Simulation summary

r2SCAN+rVV10 gives the VTe2–Bi2Te3 monolayer interface an unrelaxed work of adhesion of 0.264 J/m^2, a height of the monolayer above the substrate surface of 3.61 angstrom, a WF of the contact of 4.82 eV and a change in E_vac after adding the 2D layer of -0.0108 eV.
r2SCAN+rVV10 predicts that monolayer MoSe2 on Ni(100) has an unrelaxed work of adhesion of 1.43 J/m^2, a height of the monolayer above the substrate surface of 2.18 angstrom, a WF of the contact of 5.07 eV and a change in E_vac after adding the 2D layer of -0.508 eV.
r2SCAN+rVV10 gives monolayer WS2 on HfN(100) an unrelaxed work of adhesion of 1.16 J/m^2, a height of the monolayer above the substrate surface of 2.83 angstrom, a WF of the contact of 2.27 eV and a change in E_vac after adding the 2D layer of 1.88 eV.
r2SCAN+rVV10 predicts that the graphite–ZrSe2 monolayer interface has an unrelaxed work of adhesion of 0.292 J/m^2, a height of the monolayer above the substrate surface of 3.46 angstrom, a WF of the contact of 4.42 eV and a change in E_vac after adding the 2D layer of 0.763 eV.
r2SCAN+rVV10 predicts that the Nb(100)–MoTe2 monolayer interface (remark: the sheet didn't stay whole) has an unrelaxed work of adhesion of 1.95 J/m^2, a WF of the contact of 3.65 eV and a change in E_vac after adding the 2D layer of 0.627 eV.
r2SCAN+rVV10 gives the W(110)–ZrSe2 monolayer interface (remark: the sheet didn't stay whole) an unrelaxed work of adhesion of 2.18 J/m^2, a height of the monolayer above the substrate surface of 2.24 angstrom, a WF of the contact of 4.92 eV and a change in E_vac after adding the 2D layer of -0.0291 eV.
r2SCAN+rVV10 predicts that the AuIn2(111)–MoS2 monolayer interface has an unrelaxed work of adhesion of 0.475 J/m^2, a height of the monolayer above the substrate surface of 2.73 angstrom, a WF of the contact of 4.21 eV and a change in E_vac after adding the 2D layer of 0.446 eV.
r2SCAN+rVV10 gives monolayer antimonene on Ta2Se an unrelaxed work of adhesion of 0.303 J/m^2, a height of the monolayer above the substrate surface of 3.40 angstrom, a WF of the contact of 3.77 eV and a change in E_vac after adding the 2D layer of 0.217 eV.
r2SCAN+rVV10 gives monolayer PdSe2 on Ti(10-11) (remark: the sheet didn't stay whole) an unrelaxed work of adhesion of 6.81 J/m^2, a height of the monolayer above the substrate surface of 1.33 angstrom, a WF of the contact of 4.33 eV and a change in E_vac after adding the 2D layer of 1.03 eV.
r2SCAN+rVV10 gives monolayer WSSe (S side down) on Ru(0001) an unrelaxed work of adhesion of 1.39 J/m^2, a height of the monolayer above the substrate surface of 2.30 angstrom, a WF of the contact of 5.16 eV and a change in E_vac after adding the 2D layer of -1.16 eV.
r2SCAN+rVV10 gives monolayer WS2 on RuO2(110) an unrelaxed work of adhesion of 0.429 J/m^2, a height of the monolayer above the substrate surface of 2.37 angstrom, a WF of the contact of 5.51 eV and a change in E_vac after adding the 2D layer of -0.186 eV.
r2SCAN+rVV10 gives monolayer α-In2Se3 (octahedral In down) on ZrSiSe an unrelaxed work of adhesion of 0.305 J/m^2, a height of the monolayer above the substrate surface of 3.19 angstrom, a WF of the contact of 4.87 eV and a change in E_vac after adding the 2D layer of -0.908 eV.
r2SCAN+rVV10 predicts that the NbC(100)–WSSe monolayer (S side down) interface has an unrelaxed work of adhesion of 0.665 J/m^2, a height of the monolayer above the substrate surface of 2.98 angstrom, a WF of the contact of 3.74 eV and a change in E_vac after adding the 2D layer of -0.191 eV.
r2SCAN+rVV10 predicts that the Cu(110)–SnSe monolayer interface (remark: the sheet didn't stay whole) has an unrelaxed work of adhesion of 1.48 J/m^2, a height of the monolayer above the substrate surface of 1.96 angstrom, a WF of the contact of 4.46 eV and a change in E_vac after adding the 2D layer of -0.434 eV.
r2SCAN+rVV10 gives monolayer ZrSe2 on Os(0001) (remark: the sheet didn't stay whole) an unrelaxed work of adhesion of 1.92 J/m^2, a height of the monolayer above the substrate surface of 2.30 angstrom, a WF of the contact of 5.40 eV and a change in E_vac after adding the 2D layer of -0.421 eV.
r2SCAN+rVV10 predicts that the Nb(110)–α-In2Se3 monolayer (tetrahedral In down) interface (remark: the sheet didn't stay whole) has an unrelaxed work of adhesion of 5.12 J/m^2, a height of the monolayer above the substrate surface of 1.95 angstrom, a WF of the contact of 4.70 eV and a change in E_vac after adding the 2D layer of 0.395 eV.